DFT results

transition-state theory with Eckart tunneling on PBE0-D3(BJ)//ωB97X-D3(BJ) gives the gas-phase protolysis GaF3 + HCl → GaClF2 + HF (remark: the same calculation in ωB97M-V missed its lab check on rates; overstated, as the saddle lies below the reactants) a log10 of the rate constant in cm³ molecule⁻¹ s⁻¹ (100 °C, high-pressure limit) of -9.4, a log10 of the rate constant in cm³ molecule⁻¹ s⁻¹ (200 °C, high-pressure limit) of -9.4, a log10 of the rate constant in cm³ molecule⁻¹ s⁻¹ (300 °C, high-pressure limit) of -9.6 and a log10 of the rate constant in cm³ molecule⁻¹ s⁻¹ (400 °C, high-pressure limit) of -9.9. transition-state theory with Eckart tunneling on ωB97M-V//ωB97X-D3(BJ) gives the gas-phase abstraction Ru(PhEt)(chd) + OH → Ru(cyclo[C(CHCH3)CHCHCHCHCH])(chd) + H2O (PhEt: ethylbenzene, chd: 1,3-cyclohexadiene) (remark: not checked against measurements; in ωB97M-V at 300 °C it's limited by collisions, so only an upper bound; overstated, as the saddle lies below the reactants; a second search found a slower path, over a saddle) a log10 of the rate constant in cm³ molecule⁻¹ s⁻¹ (100 °C, high-pressure limit) of -9.3, a log10 of the rate constant in cm³ molecule⁻¹ s⁻¹ (200 °C, high-pressure limit) of -9.2, a log10 of the rate constant in cm³ molecule⁻¹ s⁻¹ (300 °C, high-pressure limit) of -9.4 and a log10 of the rate constant in cm³ molecule⁻¹ s⁻¹ (400 °C, high-pressure limit) of -9.6. transition-state theory with Eckart tunneling on r2SCAN-D4//ωB97X-D3(BJ) predicts that vapor-phase ligand exchange between MoO₂I₂ and SiH₃N(CH₃)₂ giving MoO₂(N(CH₃)₂)I and SiH₃I (remark: not checked against measurements) has a log10 of the rate constant in cm³ molecule⁻¹ s⁻¹ (100 °C, high-pressure limit) of -22.6, a log10 of the rate constant in cm³ molecule⁻¹ s⁻¹ (200 °C, high-pressure limit) of -21.2, a log10 of the rate constant in cm³ molecule⁻¹ s⁻¹ (300 °C, high-pressure limit) of -20.3 and a log10 of the rate constant in cm³ molecule⁻¹ s⁻¹ (400 °C, high-pressure limit) of -19.7. transition-state theory with Eckart tunneling on PBE0-D3(BJ)//ωB97X-D3(BJ) gives the gas-phase silylation Pt(MeCp)(CH3)3 + SiH4 → Pt(SiH3)(CH3)3 + MeCpH (MeCpH: 1-methylcyclopentadiene) (remark: not checked against measurements) a log10 of the rate constant in cm³ molecule⁻¹ s⁻¹ (100 °C, high-pressure limit) of -30.9, a log10 of the rate constant in cm³ molecule⁻¹ s⁻¹ (200 °C, high-pressure limit) of -27.4, a log10 of the rate constant in cm³ molecule⁻¹ s⁻¹ (300 °C, high-pressure limit) of -25.0 and a log10 of the rate constant in cm³ molecule⁻¹ s⁻¹ (400 °C, high-pressure limit) of -23.3. transition-state theory with Eckart tunneling on PBE0-D3(BJ)//ωB97X-D3(BJ) predicts that the gas-phase ligand-exchange reaction BBr₃ + AlH₃ → BHBr₂ + AlH₂Br (remark: not checked against measurements; in ωB97M-V at 300 °C it's limited by collisions, so only an upper bound; overstated, as the saddle lies below the reactants) has a log10 of the rate constant in cm³ molecule⁻¹ s⁻¹ (100 °C, high-pressure limit) of -9.4, a log10 of the rate constant in cm³ molecule⁻¹ s⁻¹ (200 °C, high-pressure limit) of -9.3, a log10 of the rate constant in cm³ molecule⁻¹ s⁻¹ (300 °C, high-pressure limit) of -9.3 and a log10 of the rate constant in cm³ molecule⁻¹ s⁻¹ (400 °C, high-pressure limit) of -9.2. transition-state theory with Eckart tunneling on CCSD(T)//ωB97X-D3(BJ) predicts that the reaction GaF₃(g) + SiH₄(g) → Ga(SiH₃)F₂(g) + HF(g) (remark: not checked against measurements; its basis overbinds saddles with such heavy atoms, so the barrier is probably too low) has a log10 of the rate constant in cm³ molecule⁻¹ s⁻¹ (100 °C, high-pressure limit) of -29.0, a log10 of the rate constant in cm³ molecule⁻¹ s⁻¹ (200 °C, high-pressure limit) of -25.5, a log10 of the rate constant in cm³ molecule⁻¹ s⁻¹ (300 °C, high-pressure limit) of -23.1 and a log10 of the rate constant in cm³ molecule⁻¹ s⁻¹ (400 °C, high-pressure limit) of -21.4. transition-state theory with Eckart tunneling on PBE0-D3(BJ)//ωB97X-D3(BJ) gives SiHCl₃ + CH₃ → SiCl₃ + CH₄ (abstraction, gas phase) a log10 of the rate constant in cm³ molecule⁻¹ s⁻¹ (100 °C, high-pressure limit) of -13.4, a log10 of the rate constant in cm³ molecule⁻¹ s⁻¹ (200 °C, high-pressure limit) of -13.2, a log10 of the rate constant in cm³ molecule⁻¹ s⁻¹ (300 °C, high-pressure limit) of -13.0 and a log10 of the rate constant in cm³ molecule⁻¹ s⁻¹ (400 °C, high-pressure limit) of -12.9. transition-state theory with Eckart tunneling on PW6B95-D3(BJ)//ωB97X-D3(BJ) gives the gas-phase protolysis WH2Cp2 + HI → WHCp2I + H2 (remark: the same calculation in ωB97M-V missed its lab check on rates) a log10 of the rate constant in cm³ molecule⁻¹ s⁻¹ (100 °C, high-pressure limit) of -23.5, a log10 of the rate constant in cm³ molecule⁻¹ s⁻¹ (200 °C, high-pressure limit) of -21.2, a log10 of the rate constant in cm³ molecule⁻¹ s⁻¹ (300 °C, high-pressure limit) of -19.8 and a log10 of the rate constant in cm³ molecule⁻¹ s⁻¹ (400 °C, high-pressure limit) of -18.7. transition-state theory with Eckart tunneling on PW6B95-D3(BJ)//ωB97X-D3(BJ) gives the gas-phase reaction Si(CH3)2(N(CH3)2)2 + Si(O)(OSiH3)3 → Si(CH2)(CH3)(N(CH3)2)2 + Si(OH)(OSiH3)3 (second reactant: a molecular model of a non-bridging oxygen, which is an Si-O radical; surface modeled: silica) (remark: not checked against measurements; overstated, as the saddle lies below the reactants) a log10 of the rate constant in cm³ molecule⁻¹ s⁻¹ (100 °C, high-pressure limit) of -13.0, a log10 of the rate constant in cm³ molecule⁻¹ s⁻¹ (200 °C, high-pressure limit) of -14.1, a log10 of the rate constant in cm³ molecule⁻¹ s⁻¹ (300 °C, high-pressure limit) of -14.7 and a log10 of the rate constant in cm³ molecule⁻¹ s⁻¹ (400 °C, high-pressure limit) of -15.1. transition-state theory with Eckart tunneling on PW6B95-D3(BJ)//ωB97X-D3(BJ) gives the gas-phase reaction HfCl4 + Si(OCH3)(OSiH3)3 → Hf(CH3O)Cl3 + SiCl(OSiH3)3 (second reactant: a molecular model of a methoxy group; surface modeled: silica) (remark: not checked against measurements; another of the model's groups binds in the highest saddle, which may lie too low; overstated, as the saddle lies below the reactants) a log10 of the rate constant in cm³ molecule⁻¹ s⁻¹ (100 °C, high-pressure limit) of -17.3, a log10 of the rate constant in cm³ molecule⁻¹ s⁻¹ (200 °C, high-pressure limit) of -17.3, a log10 of the rate constant in cm³ molecule⁻¹ s⁻¹ (300 °C, high-pressure limit) of -17.2 and a log10 of the rate constant in cm³ molecule⁻¹ s⁻¹ (400 °C, high-pressure limit) of -17.1. transition-state theory with Eckart tunneling on r2SCAN-D4//ωB97X-D3(BJ) gives the gas-phase reaction Hf(MeCp)2(CH3)2 + SiH3NHSiH3 → Hf(N(SiH3)2)(MeCp)2(CH3) + CH4 (second reactant: a molecular model of an imide bridge; surface modeled: silicon nitride) (remark: not checked against measurements) a log10 of the rate constant in cm³ molecule⁻¹ s⁻¹ (100 °C, high-pressure limit) of -25.0, a log10 of the rate constant in cm³ molecule⁻¹ s⁻¹ (200 °C, high-pressure limit) of -23.5, a log10 of the rate constant in cm³ molecule⁻¹ s⁻¹ (300 °C, high-pressure limit) of -22.4 and a log10 of the rate constant in cm³ molecule⁻¹ s⁻¹ (400 °C, high-pressure limit) of -21.6. transition-state theory with Eckart tunneling on r2SCAN-D4//ωB97X-D3(BJ) predicts that the gas-phase protolysis MoOCl4 + CH3CH(CH3)OH → MoO(CH3CH(CH3)O)Cl3 + HCl (remark: the same calculation in ωB97M-V missed its lab check on rates) has a log10 of the rate constant in cm³ molecule⁻¹ s⁻¹ (100 °C, high-pressure limit) of -13.4, a log10 of the rate constant in cm³ molecule⁻¹ s⁻¹ (200 °C, high-pressure limit) of -13.8, a log10 of the rate constant in cm³ molecule⁻¹ s⁻¹ (300 °C, high-pressure limit) of -14.1 and a log10 of the rate constant in cm³ molecule⁻¹ s⁻¹ (400 °C, high-pressure limit) of -14.2. transition-state theory with Eckart tunneling on PBE0-D3(BJ)//ωB97X-D3(BJ) predicts that the gas-phase oxygen transfer Ru(chd)(CO)2 + N2O → RuO(chd)(CO)2 + N2 (chd: 1,3-cyclohexadiene) (remark: the same calculation in ωB97M-V missed its lab check on rates; a lower saddle may exist) has a log10 of the rate constant in cm³ molecule⁻¹ s⁻¹ (100 °C, high-pressure limit) of -31.7, a log10 of the rate constant in cm³ molecule⁻¹ s⁻¹ (200 °C, high-pressure limit) of -27.8, a log10 of the rate constant in cm³ molecule⁻¹ s⁻¹ (300 °C, high-pressure limit) of -25.3 and a log10 of the rate constant in cm³ molecule⁻¹ s⁻¹ (400 °C, high-pressure limit) of -23.5. transition-state theory with Eckart tunneling on CCSD(T)//ωB97X-D3(BJ) predicts that the gas-phase addition VOCl3 + N2H4 → V(NH2NH)(OH)Cl3 (remark: not checked against measurements; may be far slower at low pressure; its basis overbinds saddles with such heavy atoms, so the barrier is probably too low) has a log10 of the rate constant in cm³ molecule⁻¹ s⁻¹ (100 °C, high-pressure limit) of -27.0, a log10 of the rate constant in cm³ molecule⁻¹ s⁻¹ (200 °C, high-pressure limit) of -24.6, a log10 of the rate constant in cm³ molecule⁻¹ s⁻¹ (300 °C, high-pressure limit) of -23.0 and a log10 of the rate constant in cm³ molecule⁻¹ s⁻¹ (400 °C, high-pressure limit) of -21.7. transition-state theory with Eckart tunneling on PW6B95-D3(BJ)//ωB97X-D3(BJ) gives the gas-phase oxidative addition MoCp2 + CH3OH → MoH(CH3O)Cp2 (remark: the same calculation in ωB97M-V missed its lab check on rates; needs a change of spin, so may be far slower; may be far slower at low pressure) a log10 of the rate constant in cm³ molecule⁻¹ s⁻¹ (100 °C, singlet path, high-pressure limit) of -21.3, a log10 of the rate constant in cm³ molecule⁻¹ s⁻¹ (200 °C, singlet path, high-pressure limit) of -20.1, a log10 of the rate constant in cm³ molecule⁻¹ s⁻¹ (300 °C, singlet path, high-pressure limit) of -19.2 and a log10 of the rate constant in cm³ molecule⁻¹ s⁻¹ (400 °C, singlet path, high-pressure limit) of -18.5. transition-state theory with Eckart tunneling on CCSD(T)//ωB97X-D3(BJ) gives the oxidative addition MoBr₄(g) + H₂(g) → MoH₂Br₄(g) (remark: the same calculation in ωB97M-V missed its lab check on rates; part of the path wasn't followed, so the barrier may be higher; needs a change of spin, so may be far slower; may be far slower at low pressure; a path in another spin may be far faster; its basis overbinds saddles with such heavy atoms, so the barrier is probably too low) a log10 of the rate constant in cm³ molecule⁻¹ s⁻¹ (100 °C, singlet path, high-pressure limit) of -35.3, a log10 of the rate constant in cm³ molecule⁻¹ s⁻¹ (200 °C, singlet path, high-pressure limit) of -30.3, a log10 of the rate constant in cm³ molecule⁻¹ s⁻¹ (300 °C, singlet path, high-pressure limit) of -27.1 and a log10 of the rate constant in cm³ molecule⁻¹ s⁻¹ (400 °C, singlet path, high-pressure limit) of -24.8. transition-state theory with Eckart tunneling on PBE0-D3(BJ)//ωB97X-D3(BJ) gives the homogeneous gas reaction TaI₅ + H → TaI₄ + HI (abstraction by H) (remark: not checked against measurements; strong spin-orbit coupling is left out) a log10 of the rate constant in cm³ molecule⁻¹ s⁻¹ (100 °C, high-pressure limit) of -9.2, a log10 of the rate constant in cm³ molecule⁻¹ s⁻¹ (200 °C, high-pressure limit) of -9.3, a log10 of the rate constant in cm³ molecule⁻¹ s⁻¹ (300 °C, high-pressure limit) of -9.3 and a log10 of the rate constant in cm³ molecule⁻¹ s⁻¹ (400 °C, high-pressure limit) of -9.3. transition-state theory with Eckart tunneling on CCSD(T)//ωB97X-D3(BJ) predicts that the gas-phase protolysis SiH4 + HCl → SiH3Cl + H2 (remark: the same calculation in ωB97M-V missed its lab check on rates) has a log10 of the rate constant in cm³ molecule⁻¹ s⁻¹ (100 °C, high-pressure limit) of -35.1, a log10 of the rate constant in cm³ molecule⁻¹ s⁻¹ (200 °C, high-pressure limit) of -30.2, a log10 of the rate constant in cm³ molecule⁻¹ s⁻¹ (300 °C, high-pressure limit) of -26.9 and a log10 of the rate constant in cm³ molecule⁻¹ s⁻¹ (400 °C, high-pressure limit) of -24.6. transition-state theory with Eckart tunneling on PBE0-D3(BJ)//ωB97X-D3(BJ) predicts that the gas-phase reaction HfCp2Cl2 + cyclo[CH2SiH2CH2SiH2] → Hf(CH2SiH2CH2SiH2Cl)Cp2Cl (second reactant: a molecular model of a carbosilane ring of two Si; surface modeled: a low-k organosilicate) (remark: not checked against measurements; another of the model's groups binds in the highest saddle, which may lie too low) has a log10 of the rate constant in cm³ molecule⁻¹ s⁻¹ (100 °C, high-pressure limit) of -38.4, a log10 of the rate constant in cm³ molecule⁻¹ s⁻¹ (200 °C, high-pressure limit) of -33.7, a log10 of the rate constant in cm³ molecule⁻¹ s⁻¹ (300 °C, high-pressure limit) of -30.6 and a log10 of the rate constant in cm³ molecule⁻¹ s⁻¹ (400 °C, high-pressure limit) of -28.4. transition-state theory with Eckart tunneling on CCSD(T)//ωB97X-D3(BJ) gives the gas-phase abstraction SiHCl3 + SiCl3 → SiHCl2 + SiCl4 (remark: this method's rates of abstraction were about tenfold off measurements) a log10 of the rate constant in cm³ molecule⁻¹ s⁻¹ (100 °C, high-pressure limit) of -25.2, a log10 of the rate constant in cm³ molecule⁻¹ s⁻¹ (200 °C, high-pressure limit) of -22.9, a log10 of the rate constant in cm³ molecule⁻¹ s⁻¹ (300 °C, high-pressure limit) of -21.3 and a log10 of the rate constant in cm³ molecule⁻¹ s⁻¹ (400 °C, high-pressure limit) of -20.2. transition-state theory with Eckart tunneling on CCSD(T)//ωB97X-D3(BJ) gives the gas-phase proton-transfer reaction AlCl₃ + HI → AlCl₂I + HCl (remark: the same calculation in ωB97M-V missed its lab check on rates; its basis overbinds saddles with such heavy atoms, so the barrier is probably too low) a log10 of the rate constant in cm³ molecule⁻¹ s⁻¹ (100 °C, high-pressure limit) of -14.0, a log10 of the rate constant in cm³ molecule⁻¹ s⁻¹ (200 °C, high-pressure limit) of -13.7, a log10 of the rate constant in cm³ molecule⁻¹ s⁻¹ (300 °C, high-pressure limit) of -13.6 and a log10 of the rate constant in cm³ molecule⁻¹ s⁻¹ (400 °C, high-pressure limit) of -13.4. transition-state theory with Eckart tunneling on r2SCAN-D4//ωB97X-D3(BJ) gives the gas-phase oxidative addition Rh(acac)(CO) + CH3OH → RhH(CH3O)(acac)(CO) (acac: acetylacetonate) (remark: the same calculation in ωB97M-V missed its lab check on rates; may be far slower at low pressure) a log10 of the rate constant in cm³ molecule⁻¹ s⁻¹ (100 °C, high-pressure limit) of -11.9, a log10 of the rate constant in cm³ molecule⁻¹ s⁻¹ (200 °C, high-pressure limit) of -12.5, a log10 of the rate constant in cm³ molecule⁻¹ s⁻¹ (300 °C, high-pressure limit) of -12.8 and a log10 of the rate constant in cm³ molecule⁻¹ s⁻¹ (400 °C, high-pressure limit) of -13.1. transition-state theory with Eckart tunneling on r2SCAN-D4//ωB97X-D3(BJ) gives the vapor-phase exchange reaction of NbCl₅ with SiH₃N(CH₃)₂ yielding Nb(N(CH₃)₂)Cl₄ and SiH₃Cl (remark: not checked against measurements) a log10 of the rate constant in cm³ molecule⁻¹ s⁻¹ (100 °C, high-pressure limit) of -20.0, a log10 of the rate constant in cm³ molecule⁻¹ s⁻¹ (200 °C, high-pressure limit) of -19.2, a log10 of the rate constant in cm³ molecule⁻¹ s⁻¹ (300 °C, high-pressure limit) of -18.6 and a log10 of the rate constant in cm³ molecule⁻¹ s⁻¹ (400 °C, high-pressure limit) of -18.1. transition-state theory with Eckart tunneling on r2SCAN-D4//ωB97X-D3(BJ) gives the homogeneous gas reaction SiH₃N(CH₃)₂ + H → SiH₂N(CH₃)₂ + H₂ (abstraction by H) a log10 of the rate constant in cm³ molecule⁻¹ s⁻¹ (100 °C, high-pressure limit) of -8.9, a log10 of the rate constant in cm³ molecule⁻¹ s⁻¹ (200 °C, high-pressure limit) of -9.1, a log10 of the rate constant in cm³ molecule⁻¹ s⁻¹ (300 °C, high-pressure limit) of -9.3 and a log10 of the rate constant in cm³ molecule⁻¹ s⁻¹ (400 °C, high-pressure limit) of -9.4. transition-state theory with Eckart tunneling on r2SCAN-D4//ωB97X-D3(BJ) predicts that the gas-phase oxidative addition IrCl(CO)3 + Si2H6 → Ir(SiH3)2Cl(CO)3 (remark: the same calculation in ωB97M-V missed its lab check on rates; may be far slower at low pressure) has a log10 of the rate constant in cm³ molecule⁻¹ s⁻¹ (100 °C, high-pressure limit) of -20.1, a log10 of the rate constant in cm³ molecule⁻¹ s⁻¹ (200 °C, high-pressure limit) of -19.0, a log10 of the rate constant in cm³ molecule⁻¹ s⁻¹ (300 °C, high-pressure limit) of -18.2 and a log10 of the rate constant in cm³ molecule⁻¹ s⁻¹ (400 °C, high-pressure limit) of -17.6. transition-state theory with Eckart tunneling on r2SCAN-D4//ωB97X-D3(BJ) predicts that the oxidative addition MoCl₄(g) + CH₃OH(g) → MoH(CH₃O)Cl₄(g) (remark: the same calculation in ωB97M-V missed its lab check on rates; needs a change of spin, so may be far slower; may be far slower at low pressure; a path in another spin may be far faster) has a log10 of the rate constant in cm³ molecule⁻¹ s⁻¹ (100 °C, singlet path, high-pressure limit) of -36.6, a log10 of the rate constant in cm³ molecule⁻¹ s⁻¹ (200 °C, singlet path, high-pressure limit) of -31.9, a log10 of the rate constant in cm³ molecule⁻¹ s⁻¹ (300 °C, singlet path, high-pressure limit) of -28.8 and a log10 of the rate constant in cm³ molecule⁻¹ s⁻¹ (400 °C, singlet path, high-pressure limit) of -26.6. transition-state theory with Eckart tunneling on ωB97M-V//ωB97X-D3(BJ) predicts that the gas-phase proton-transfer reaction MoO₂Br₂ + HCl → MoO₂BrCl + HBr (remark: this method missed its lab check on rates) has a log10 of the rate constant in cm³ molecule⁻¹ s⁻¹ (100 °C, high-pressure limit) of -22.0, a log10 of the rate constant in cm³ molecule⁻¹ s⁻¹ (200 °C, high-pressure limit) of -20.1, a log10 of the rate constant in cm³ molecule⁻¹ s⁻¹ (300 °C, high-pressure limit) of -18.9 and a log10 of the rate constant in cm³ molecule⁻¹ s⁻¹ (400 °C, high-pressure limit) of -18.0. transition-state theory with Eckart tunneling on r2SCAN-D4//ωB97X-D3(BJ) gives the gas-phase abstraction IrH(CO)4 + CH3 → Ir(CO)4 + CH4 (remark: not checked against measurements; strong spin-orbit coupling is left out) a log10 of the rate constant in cm³ molecule⁻¹ s⁻¹ (100 °C, high-pressure limit) of -12.3, a log10 of the rate constant in cm³ molecule⁻¹ s⁻¹ (200 °C, high-pressure limit) of -12.3, a log10 of the rate constant in cm³ molecule⁻¹ s⁻¹ (300 °C, high-pressure limit) of -12.4 and a log10 of the rate constant in cm³ molecule⁻¹ s⁻¹ (400 °C, high-pressure limit) of -12.4. transition-state theory with Eckart tunneling on ωB97M-V//ωB97X-D3(BJ) predicts that the gas-phase reaction RuCp2 + Si(CH3)(OSiH3)3 → Ru(CH3)Cp + Si(OSiH3)3(cyclo[CHCHCHCHCH]) (second reactant: a molecular model of a methyl; surface modeled: a low-k organosilicate) (remark: not checked against measurements; another of the model's groups binds in the highest saddle, which may lie too low; part of the path wasn't followed, so the barrier may be higher) has a log10 of the rate constant in cm³ molecule⁻¹ s⁻¹ (100 °C, high-pressure limit) of -62.9, a log10 of the rate constant in cm³ molecule⁻¹ s⁻¹ (200 °C, high-pressure limit) of -53.0, a log10 of the rate constant in cm³ molecule⁻¹ s⁻¹ (300 °C, high-pressure limit) of -46.5 and a log10 of the rate constant in cm³ molecule⁻¹ s⁻¹ (400 °C, high-pressure limit) of -41.9. transition-state theory with Eckart tunneling on PBE0-D3(BJ)//ωB97X-D3(BJ) gives the gas-phase protolysis Zn(C2H5)2 + HI → Zn(C2H5)I + C2H6 (remark: the same calculation in ωB97M-V missed its lab check on rates) a log10 of the rate constant in cm³ molecule⁻¹ s⁻¹ (100 °C, high-pressure limit) of -13.9, a log10 of the rate constant in cm³ molecule⁻¹ s⁻¹ (200 °C, high-pressure limit) of -13.8, a log10 of the rate constant in cm³ molecule⁻¹ s⁻¹ (300 °C, high-pressure limit) of -13.7 and a log10 of the rate constant in cm³ molecule⁻¹ s⁻¹ (400 °C, high-pressure limit) of -13.6. transition-state theory with Eckart tunneling on PW6B95-D3(BJ)//ωB97X-D3(BJ) gives HfF₄ + SiH₃ → HfF₃ + SiH₃F (abstraction, gas phase) (remark: not checked against measurements; strong spin-orbit coupling is left out) a log10 of the rate constant in cm³ molecule⁻¹ s⁻¹ (100 °C, high-pressure limit) of -17.7, a log10 of the rate constant in cm³ molecule⁻¹ s⁻¹ (200 °C, high-pressure limit) of -16.6, a log10 of the rate constant in cm³ molecule⁻¹ s⁻¹ (300 °C, high-pressure limit) of -15.9 and a log10 of the rate constant in cm³ molecule⁻¹ s⁻¹ (400 °C, high-pressure limit) of -15.3. transition-state theory with Eckart tunneling on PBE0-D3(BJ)//ωB97X-D3(BJ) (ωB97X-V for some structures) gives the gas-phase reaction MoOF4 + Si(CH3)(OSiH3)3 → MoO(CH3)F3 + SiF(OSiH3)3 (second reactant: a molecular model of a methyl; surface modeled: a low-k organosilicate) (remark: not checked against measurements; another of the model's groups binds in the highest saddle, which may lie too low) a log10 of the rate constant in cm³ molecule⁻¹ s⁻¹ (100 °C, high-pressure limit) of -38.1, a log10 of the rate constant in cm³ molecule⁻¹ s⁻¹ (200 °C, high-pressure limit) of -33.4, a log10 of the rate constant in cm³ molecule⁻¹ s⁻¹ (300 °C, high-pressure limit) of -30.3 and a log10 of the rate constant in cm³ molecule⁻¹ s⁻¹ (400 °C, high-pressure limit) of -28.1.